Relaxed structures from a DFT study of AlH(Me-amd) adsorbed on Al-terminated Ni2Al3(10-11)

They can include metastable forms and reference structures, such as a clean host or a free molecule. Learned potentials proposed many of the starting structures, and made any amorphous part.

A slab (Al61C4H10N2Ni30), relaxed in rev-vdW-DF2 with the first 50 atoms held:
107
Lattice="11.7163 0 0 -5.5533 10.3166 0 0 0 25" pbc="T T F"
Al 5.361 1.13 6
Al 1.908 3.193 6
Al -1.546 5.256 6
Al 6.716 7.32 6
Al 3.262 9.383 6
Al 2.685 0.572 6.107
Al 8.154 1.882 6.054
Al -0.769 2.635 6.107
Al 4.7 3.946 6.054
Al 7.493 4.698 6.107
Al 1.246 6.009 6.054
Al 4.039 6.762 6.107
Al -2.208 8.072 6.054
Al 0.585 8.825 6.107
Al 6.055 10.136 6.054
Ni 9.837 0.777 7.418
Ni 6.383 2.841 7.418
Ni 2.929 4.904 7.418
Ni -0.524 6.967 7.418
Ni -3.978 9.031 7.418
Ni 7.162 0.221 7.528
Ni 3.708 2.284 7.528
Ni 0.254 4.348 7.528
Ni -3.2 6.411 7.528
Ni 5.063 8.474 7.528
Al 2.598 0.427 8.839
Al -0.856 2.49 8.839
Al 7.407 4.553 8.839
Al 3.953 6.617 8.839
Al 0.499 8.68 8.839
Al 5.391 1.179 8.892
Al 8.184 1.932 8.946
Al 1.937 3.243 8.892
Al 4.73 3.995 8.946
Al -1.517 5.306 8.892
Al 1.276 6.059 8.946
Al 6.746 7.369 8.892
Al -2.178 8.122 8.946
Al 3.292 9.433 8.892
Al 6.085 10.185 8.946
Ni 7.074 0.074 10.257
Ni 3.62 2.138 10.257
Ni 0.166 4.201 10.257
Ni -3.287 6.264 10.257
Ni 4.975 8.328 10.257
Ni 0.945 1.582 10.366
Ni 9.207 3.645 10.366
Ni 5.753 5.708 10.366
Ni 2.299 7.771 10.366
Ni -1.155 9.835 10.366
Al 4.673 3.862 11.639
Al 1.188 5.912 11.639
Al -2.268 8.008 11.639
Al 2.601 0.44 11.712
Al 8.104 1.782 11.688
Al -0.835 2.524 11.732
Al 7.417 4.562 11.712
Al 3.977 6.641 11.71
Al 0.509 8.713 11.71
Al 3.324 9.486 11.725
Al 5.99 10.044 11.688
Al 5.411 1.229 11.778
Al 1.979 3.276 11.754
Al -1.507 5.359 11.754
Al 6.779 7.41 11.778
Ni 2.174 7.561 13.142
Ni 9.883 0.853 13.167
Ni 0.841 1.421 13.19
Ni 9.115 3.477 13.19
Ni 2.995 4.973 13.249
Ni 5.635 5.528 13.204
Ni -0.495 7.057 13.249
Ni -1.257 9.646 13.204
Ni 6.503 2.911 13.328
Ni -3.973 9.169 13.328
Al 2.792 0.703 14.437
Al 1.871 3.2 14.434
Al 4.537 3.595 14.387
Al 7.559 4.855 14.437
Al -1.523 5.227 14.434
Al 1.091 5.748 14.422
Al -2.439 7.762 14.386
Al 3.23 9.329 14.372
Al 5.518 1.046 14.463
Al 4.017 6.785 14.484
Al 6.568 7.418 14.463
Al 0.616 8.817 14.484
Al -0.772 2.63 14.586
Al 8.208 1.745 14.675
Al 5.908 10.117 14.675
N 11.044 0.431 16.514
N 8.961 1.677 16.514
C 10.5 1.886 16.458
Al 3.667 10.063 16.784
H 1.293 0.684 17.346
H 8.254 3.528 17.346
C 0.359 0.122 17.525
H 7.143 2.141 17.456
C 8.202 2.439 17.525
H 0.387 2.85 17.529
H -1.124 3.754 17.529
H -4.956 9.366 17.455
C -0.705 2.74 17.605
H 3.356 9.544 18.27
H 0.02 0.323 18.553
H 8.539 2.235 18.553
H -0.941 2.346 18.608

A slab (Al61C4H10N2Ni30), relaxed in rev-vdW-DF2 with the first 50 atoms held:
107
Lattice="11.7163 0 0 -5.5533 10.3166 0 0 0 25" pbc="T T F"
Al 5.361 1.13 6
Al 1.908 3.193 6
Al -1.546 5.256 6
Al 6.716 7.32 6
Al 3.262 9.383 6
Al 2.685 0.572 6.107
Al 8.154 1.882 6.054
Al -0.769 2.635 6.107
Al 4.7 3.946 6.054
Al 7.493 4.698 6.107
Al 1.246 6.009 6.054
Al 4.039 6.762 6.107
Al -2.208 8.072 6.054
Al 0.585 8.825 6.107
Al 6.055 10.136 6.054
Ni 9.837 0.777 7.418
Ni 6.383 2.841 7.418
Ni 2.929 4.904 7.418
Ni -0.524 6.967 7.418
Ni -3.978 9.031 7.418
Ni 7.162 0.221 7.528
Ni 3.708 2.284 7.528
Ni 0.254 4.348 7.528
Ni -3.2 6.411 7.528
Ni 5.063 8.474 7.528
Al 2.598 0.427 8.839
Al -0.856 2.49 8.839
Al 7.407 4.553 8.839
Al 3.953 6.617 8.839
Al 0.499 8.68 8.839
Al 5.391 1.179 8.892
Al 8.184 1.932 8.946
Al 1.937 3.243 8.892
Al 4.73 3.995 8.946
Al -1.517 5.306 8.892
Al 1.276 6.059 8.946
Al 6.746 7.369 8.892
Al -2.178 8.122 8.946
Al 3.292 9.433 8.892
Al 6.085 10.185 8.946
Ni 7.074 0.074 10.257
Ni 3.62 2.138 10.257
Ni 0.166 4.201 10.257
Ni -3.287 6.264 10.257
Ni 4.975 8.328 10.257
Ni 0.945 1.582 10.366
Ni 9.207 3.645 10.366
Ni 5.753 5.708 10.366
Ni 2.299 7.771 10.366
Ni -1.155 9.835 10.366
Al -2.252 7.981 11.629
Al 5.998 10.034 11.622
Al 2.613 0.432 11.684
Al 8.105 1.819 11.654
Al -0.831 2.535 11.726
Al 1.964 3.299 11.746
Al 4.633 3.854 11.697
Al 7.416 4.575 11.735
Al 1.192 5.916 11.667
Al 3.965 6.609 11.718
Al 0.504 8.702 11.684
Al 3.31 9.493 11.735
Al 5.422 1.222 11.764
Al -1.494 5.352 11.785
Al 6.777 7.396 11.761
Ni 0.826 1.36 13.123
Ni 2.227 7.656 13.121
Ni 9.867 0.842 13.228
Ni 5.636 5.512 13.249
Ni -0.465 7.066 13.237
Ni -3.915 9.085 13.246
Ni -1.274 9.657 13.161
Ni 6.414 2.937 13.296
Ni 9.156 3.473 13.277
Ni 2.948 4.98 13.331
Al 2.71 0.629 14.424
Al 7.979 1.623 14.43
Al 1.847 3.133 14.41
Al -2.344 7.777 14.409
Al 0.619 8.93 14.415
Al 3.234 9.397 14.435
Al 5.885 9.826 14.388
Al 5.31 1.125 14.459
Al -0.771 2.496 14.502
Al 7.572 4.769 14.503
Al -1.419 5.235 14.532
Al 1.197 6.045 14.506
Al 4.068 6.859 14.515
Al 6.726 7.291 14.459
Al 4.563 3.697 14.614
N 0.403 3.264 15.883
C -0.085 4.641 16.197
H 3.686 6.538 16.213
Al 3.046 4.914 16.349
N 1.125 5.565 16.398
H 1.177 1.481 16.723
C 0.734 2.428 17.069
H 0.005 7.242 17.121
H -1.814 3.899 17.25
H 1.768 7.36 17.301
C -1.013 4.639 17.411
C 0.916 6.667 17.362
H -1.504 5.612 17.551
H -0.16 2.191 17.667
H 1.479 2.924 17.715
H -0.494 4.381 18.351
H 0.839 6.302 18.399

A slab (Al61C4H10N2Ni30), relaxed in rev-vdW-DF2 with the first 50 atoms held:
107
Lattice="11.7163 0 0 -5.5533 10.3166 0 0 0 25" pbc="T T F"
Al 5.361 1.13 6
Al 1.908 3.193 6
Al -1.546 5.256 6
Al 6.716 7.32 6
Al 3.262 9.383 6
Al 2.685 0.572 6.107
Al 8.154 1.882 6.054
Al -0.769 2.635 6.107
Al 4.7 3.946 6.054
Al 7.493 4.698 6.107
Al 1.246 6.009 6.054
Al 4.039 6.762 6.107
Al -2.208 8.072 6.054
Al 0.585 8.825 6.107
Al 6.055 10.136 6.054
Ni 9.837 0.777 7.418
Ni 6.383 2.841 7.418
Ni 2.929 4.904 7.418
Ni -0.524 6.967 7.418
Ni -3.978 9.031 7.418
Ni 7.162 0.221 7.528
Ni 3.708 2.284 7.528
Ni 0.254 4.348 7.528
Ni -3.2 6.411 7.528
Ni 5.063 8.474 7.528
Al 2.598 0.427 8.839
Al -0.856 2.49 8.839
Al 7.407 4.553 8.839
Al 3.953 6.617 8.839
Al 0.499 8.68 8.839
Al 5.391 1.179 8.892
Al 8.184 1.932 8.946
Al 1.937 3.243 8.892
Al 4.73 3.995 8.946
Al -1.517 5.306 8.892
Al 1.276 6.059 8.946
Al 6.746 7.369 8.892
Al -2.178 8.122 8.946
Al 3.292 9.433 8.892
Al 6.085 10.185 8.946
Ni 7.074 0.074 10.257
Ni 3.62 2.138 10.257
Ni 0.166 4.201 10.257
Ni -3.287 6.264 10.257
Ni 4.975 8.328 10.257
Ni 0.945 1.582 10.366
Ni 9.207 3.645 10.366
Ni 5.753 5.708 10.366
Ni 2.299 7.771 10.366
Ni -1.155 9.835 10.366
Al 8.095 1.817 11.632
Al 1.219 5.918 11.623
Al -2.263 7.992 11.641
Al 2.619 0.464 11.747
Al 5.427 1.217 11.748
Al -0.841 2.509 11.703
Al 4.639 3.845 11.685
Al 7.432 4.587 11.738
Al 0.507 8.708 11.692
Al 3.312 9.499 11.744
Al 6.016 10.046 11.653
Al 1.95 3.284 11.759
Al -1.47 5.347 11.754
Al 3.976 6.665 11.751
Al 6.767 7.4 11.807
Ni 5.66 5.56 13.143
Ni 9.888 0.889 13.247
Ni 0.845 1.389 13.211
Ni 6.387 2.931 13.242
Ni 9.114 3.45 13.203
Ni 3.008 4.939 13.238
Ni -0.439 7.058 13.223
Ni 2.164 7.613 13.151
Ni -1.276 9.649 13.193
Ni -3.945 9.08 13.297
Al 5.201 1.22 14.413
Al 7.931 1.587 14.372
Al -0.662 2.751 14.444
Al 2.092 3.094 14.438
Al -1.56 5.262 14.437
Al 1.095 5.681 14.372
Al -2.367 7.752 14.384
Al 0.626 8.95 14.434
Al 3.258 9.379 14.431
Al 5.868 9.849 14.419
Al 7.515 4.644 14.54
Al 3.898 6.775 14.548
Al 2.654 0.505 14.554
Al 6.645 7.254 14.632
Al 4.741 3.98 14.731
C 6.843 4.997 16.448
N 6.644 6.534 16.511
N 5.392 4.465 16.552
Al 4.733 6.294 16.889
H -3.181 7.233 17.245
H 5.655 2.494 17.373
H 8.759 4.889 17.43
H 7.157 8.346 17.434
H 7.85 3.376 17.455
C 7.749 4.468 17.546
C 7.455 7.286 17.481
H 4.04 3.21 17.558
C 5.118 3.437 17.577
H 4.338 6.564 18.423
H 7.304 6.942 18.516
H 5.371 3.779 18.592
H 7.404 4.69 18.571

A slab (Al61C4H10N2Ni30), relaxed in rev-vdW-DF2 with the first 50 atoms held:
107
Lattice="11.7163 0 0 -5.5533 10.3166 0 0 0 25" pbc="T T F"
Al 5.361 1.13 6
Al 1.908 3.193 6
Al -1.546 5.256 6
Al 6.716 7.32 6
Al 3.262 9.383 6
Al 2.685 0.572 6.107
Al 8.154 1.882 6.054
Al -0.769 2.635 6.107
Al 4.7 3.946 6.054
Al 7.493 4.698 6.107
Al 1.246 6.009 6.054
Al 4.039 6.762 6.107
Al -2.208 8.072 6.054
Al 0.585 8.825 6.107
Al 6.055 10.136 6.054
Ni 9.837 0.777 7.418
Ni 6.383 2.841 7.418
Ni 2.929 4.904 7.418
Ni -0.524 6.967 7.418
Ni -3.978 9.031 7.418
Ni 7.162 0.221 7.528
Ni 3.708 2.284 7.528
Ni 0.254 4.348 7.528
Ni -3.2 6.411 7.528
Ni 5.063 8.474 7.528
Al 2.598 0.427 8.839
Al -0.856 2.49 8.839
Al 7.407 4.553 8.839
Al 3.953 6.617 8.839
Al 0.499 8.68 8.839
Al 5.391 1.179 8.892
Al 8.184 1.932 8.946
Al 1.937 3.243 8.892
Al 4.73 3.995 8.946
Al -1.517 5.306 8.892
Al 1.276 6.059 8.946
Al 6.746 7.369 8.892
Al -2.178 8.122 8.946
Al 3.292 9.433 8.892
Al 6.085 10.185 8.946
Ni 7.074 0.074 10.257
Ni 3.62 2.138 10.257
Ni 0.166 4.201 10.257
Ni -3.287 6.264 10.257
Ni 4.975 8.328 10.257
Ni 0.945 1.582 10.366
Ni 9.207 3.645 10.366
Ni 5.753 5.708 10.366
Ni 2.299 7.771 10.366
Ni -1.155 9.835 10.366
Al 1.195 5.921 11.64
Al -2.274 8 11.614
Al 2.627 0.458 11.716
Al 8.107 1.8 11.658
Al 4.649 3.855 11.68
Al 7.409 4.544 11.715
Al -1.509 5.365 11.742
Al 3.983 6.648 11.725
Al 0.509 8.697 11.678
Al 3.312 9.498 11.742
Al 5.995 10.032 11.71
Al 5.411 1.216 11.8
Al -0.833 2.563 11.78
Al 1.985 3.288 11.754
Al 6.776 7.394 11.758
Ni 0.877 1.458 13.093
Ni 2.226 7.635 13.133
Ni 9.925 0.834 13.249
Ni 9.088 3.455 13.228
Ni 2.947 4.99 13.233
Ni 5.647 5.53 13.207
Ni -0.484 7.074 13.217
Ni -3.957 9.101 13.23
Ni -1.272 9.623 13.162
Ni 6.395 2.915 13.33
Al -2.45 7.691 14.347
Al 8.003 1.574 14.429
Al 7.58 4.855 14.44
Al -1.397 5.154 14.411
Al 1.148 5.927 14.429
Al 6.54 7.426 14.442
Al 0.682 8.909 14.407
Al 3.466 9.299 14.419
Al 2.628 0.536 14.48
Al 5.36 1.06 14.52
Al 1.627 3.33 14.46
Al 4.513 3.778 14.527
Al 3.992 6.704 14.537
Al -0.904 2.506 14.731
Al 6.134 10.176 14.772
N 3.884 1.259 15.843
C 3.695 2.703 16.182
N 2.203 2.97 16.33
Al 0.717 1.614 16.671
H -1.665 9.616 16.661
C 3.916 0.341 17.02
H 2.498 5.003 16.95
C 1.921 4.103 17.24
H 0.85 4.356 17.182
H 5.558 2.763 17.264
C 4.513 3.078 17.42
H 4.838 0.467 17.607
H 4.528 4.164 17.584
H 3.045 0.497 17.679
H 0.643 1.507 18.277
H 4.15 2.603 18.348
H 2.156 3.855 18.286

A slab (Al61C4H10N2Ni30), relaxed in rev-vdW-DF2 with the first 50 atoms held:
107
Lattice="11.7163 0 0 -5.5533 10.3166 0 0 0 25" pbc="T T F"
Al 5.361 1.13 6
Al 1.908 3.193 6
Al -1.546 5.256 6
Al 6.716 7.32 6
Al 3.262 9.383 6
Al 2.685 0.572 6.107
Al 8.154 1.882 6.054
Al -0.769 2.635 6.107
Al 4.7 3.946 6.054
Al 7.493 4.698 6.107
Al 1.246 6.009 6.054
Al 4.039 6.762 6.107
Al -2.208 8.072 6.054
Al 0.585 8.825 6.107
Al 6.055 10.136 6.054
Ni 9.837 0.777 7.418
Ni 6.383 2.841 7.418
Ni 2.929 4.904 7.418
Ni -0.524 6.967 7.418
Ni -3.978 9.031 7.418
Ni 7.162 0.221 7.528
Ni 3.708 2.284 7.528
Ni 0.254 4.348 7.528
Ni -3.2 6.411 7.528
Ni 5.063 8.474 7.528
Al 2.598 0.427 8.839
Al -0.856 2.49 8.839
Al 7.407 4.553 8.839
Al 3.953 6.617 8.839
Al 0.499 8.68 8.839
Al 5.391 1.179 8.892
Al 8.184 1.932 8.946
Al 1.937 3.243 8.892
Al 4.73 3.995 8.946
Al -1.517 5.306 8.892
Al 1.276 6.059 8.946
Al 6.746 7.369 8.892
Al -2.178 8.122 8.946
Al 3.292 9.433 8.892
Al 6.085 10.185 8.946
Ni 7.074 0.074 10.257
Ni 3.62 2.138 10.257
Ni 0.166 4.201 10.257
Ni -3.287 6.264 10.257
Ni 4.975 8.328 10.257
Ni 0.945 1.582 10.366
Ni 9.207 3.645 10.366
Ni 5.753 5.708 10.366
Ni 2.299 7.771 10.366
Ni -1.155 9.835 10.366
Al 8.098 1.804 11.628
Al 4.64 3.868 11.619
Al 2.617 0.417 11.727
Al -0.837 2.535 11.706
Al 1.965 3.268 11.747
Al 7.41 4.57 11.686
Al -1.507 5.372 11.744
Al 1.167 5.909 11.702
Al 3.979 6.635 11.703
Al -2.245 8.002 11.66
Al 6.003 10.037 11.671
Al 5.404 1.23 11.762
Al 6.779 7.402 11.806
Al 0.528 8.74 11.772
Al 3.327 9.48 11.754
Ni 2.256 7.604 13.099
Ni 9.88 0.883 13.189
Ni 0.847 1.428 13.163
Ni 6.44 2.936 13.246
Ni 9.095 3.501 13.152
Ni 2.91 4.946 13.204
Ni 5.628 5.512 13.196
Ni -0.459 7.05 13.256
Ni -3.966 9.118 13.337
Ni -1.232 9.628 13.293
Al 4.456 3.571 14.332
Al 8.042 1.663 14.403
Al 7.566 4.83 14.421
Al -1.439 5.202 14.42
Al -2.405 7.743 14.422
Al 2.755 0.707 14.46
Al 5.449 1.064 14.456
Al -0.806 2.641 14.484
Al 1.769 3.254 14.451
Al 3.938 6.575 14.483
Al 3.266 9.392 14.471
Al 5.956 10.083 14.52
Al 6.595 7.332 14.554
Al 1.171 5.943 14.72
Al 0.663 8.726 14.68
N 4.783 9.289 15.88
C 5.294 7.926 16.206
N 4.087 6.996 16.36
H 9.485 0.719 16.73
Al 2.129 7.49 16.66
H 5.282 5.29 16.877
H 3.521 5.102 17.11
C 4.409 10.104 17.071
C 4.361 5.809 17.203
H 6.977 8.703 17.311
C 6.189 7.945 17.446
H 6.697 6.982 17.592
H 10.843 0.06 17.671
H 3.691 9.569 17.714
H 2.017 7.779 18.242
H 4.465 6.078 18.265
H 5.638 8.184 18.373
